Calculated properties

At the DFT (r2SCAN) level, a sheet of GeCrTe3 (+4% biaxial strain in its plane) shows an electron affinity of 4.70 eV.